formula	space group	system	functional	remark	result
SnTa<sub>2</sub>MoSe<sub>3</sub>S<sub>3</sub>	P-1, no. 2	-	r2SCAN	-	ε<sub>s</sub> 31.1
TbYSe2	R-3m	-	isotropic Eliashberg theory in PBEsol	-	T<sub>c</sub> (isotropic Migdal–Eliashberg) 3.2 K
Mg<sub>3</sub>TeO<sub>6</sub>	R-3, no. 148	-	r2SCAN	-	modulus of rigidity 77 GPa; elastic modulus 194 GPa
Pt<sub>2</sub>HgIn<sub>3</sub>	Pn-3m, no. 224	-	r²SCAN+rVV10	-	net spin moment 0.00 Bohr magnetons per atom
ZnSnN<sub>2</sub>	P-4m2, no. 115	temperature: 300	r²SCAN+rVV10	-	κ<sub>ph</sub> ∥ c (300 K, BTE, r2SCAN) 57.49 W m⁻¹ K⁻¹; isotope effect P = κ<sub>pure</sub>/κ<sub>nat</sub> − 1 on the lattice thermal conductivity at 300 K in vdW-corrected r2SCAN 21.0 %
calcite-type GaBO<sub>3</sub>	-	-	r²SCAN+rVV10	-	D<sub>calc</sub> 5.02 g cm⁻³; ΔE vs. competing phases -40 meV per atom; E<sub>coh</sub> 5.98 eV/atom
HfTa<sub>8</sub>Pt<sub>8</sub>AuAl<sub>9</sub>	P31m, no. 157	(2-1-12) facet	r2SCAN	may be polar	surface energy σ 2.32 J/m^2
Li<sub>10</sub>Pd<sub>2</sub>Au<sub>3</sub>	P6/mmm, no. 191	-	r2SCAN	-	V/N 14.4 Å³ per atom
(SF<sub>3</sub>)(BF<sub>4</sub>)	I23, no. 197	(110) facet	r²SCAN+rVV10	-	surface energy σ 0.03 J/m^2
zinc-blende CuI	-	(100) facet	r2SCAN	-	surface energy σ 0.14 J/m^2
Na3Cu9Hf4Ti2O18	C2	-	r2SCAN	-	ΔE<sub>f</sub> -2.23 eV/atom
BAsO<sub>3</sub>	Cc, no. 9	-	r2SCAN	-	calculated bandgap 5.07 eV
Co3BeSi4	R-3m	-	PBEsol	-	bulk modulus B<sub>0</sub> 197 GPa
BaFe<sub>2</sub>O<sub>4</sub>	P2<sub>1</sub>, no. 4	-	Slack's formula on r²SCAN+U's elastic constants	-	lattice thermal conductivity estimated with the Slack equation at 300 K 1.2 W m⁻¹ K⁻¹
Mg2SnGeSb4	I-4	(100) surface	r2SCAN	-	surface energy σ 0.55 J/m^2
Cs<sub>4</sub>Te<sub>2</sub>Se<sub>3</sub>S	P1, no. 1	(101) facet	r²SCAN+rVV10	-	surface energy σ 0.28 J/m^2
RbBaSr3MgSbTe4	P4/nmm	-	HSE06	-	calculated bandgap 0.81 eV
Tl2AgInSb2Te2Se4	C2/m	-	r2SCAN	-	ΔE<sub>f</sub> -0.37 eV/atom
BaAgScTe3	Pnma	-	r2SCAN	-	net spin moment 0.00 Bohr magnetons per atom
SiTe	Cmc21	-	r²SCAN+rVV10	-	phononic thermal conductivity κ<sub>ph</sub> parallel to the crystallographic a axis at 300 K from the BTE at the r2SCAN level 13.27 W m⁻¹ K⁻¹; b-axis lattice thermal conductivity at 300 K from the Boltzmann transport equation with r2SCAN 1.58 W m⁻¹ K⁻¹; κ<sub>ph</sub> ∥ c (300 K, BTE, r2SCAN) 13.89 W m⁻¹ K⁻¹; phonon mean-free-path at a normalised accumulated thermal conductivity of 0.5 at 300 K (Peierls–Boltzmann equation, r²SCAN) 27.9 nm; Tr(κ<sub>L</sub>)/3 of the isotopically pure material at 300 K (BTE, r2SCAN functional) 10.09 W m⁻¹ K⁻¹; four-phonon (4ph) share of scattering among the phonons responsible for heat transport at 300 K from the Peierls–Boltzmann equation in r2SCAN 9.6 %
GaAlSb2	P-4m2	(112) surface	r2SCAN	-	ionisation energy 4.89 eV
CsW<sub>2</sub>(NO<sub>2</sub>)F<sub>14</sub>	P-1, no. 2	(10-2) facet	r²SCAN+rVV10	perhaps lowered by a distortion	surface energy σ 0.18 J/m^2
AuInSiTe4	I-4	temperature: 900, bands: hse06, carriers: electrons, doping: 19	strained cells' levels (r²SCAN, without spin-orbit coupling)	-	electron DP constant 3.2 eV
CsRbHfO3	P21/m	-	r2SCAN	-	modulus of rigidity 21 GPa; elastic modulus 56 GPa